formula  space group  case  functional  cell volume per atom [Å^3/atom]
ordered Cd0.2Zn0.8Se  I-4m2  ε_[110] = +1.6%, uniaxial  PET-OMat-S (machine-learned potential)  24.9
Sn2GeSi3N8  Pm  (001) in-plane biaxial strain of +2.4%  SevenNet-l3i5 (machine-learned potential)  13.3
In2BAsBi2  P3m1  at 2 GPa  PET-OMAD-S (machine-learned potential)  27.1
B2Al2P3As  Amm2  -  PET-OMat-S (machine-learned potential)  16.6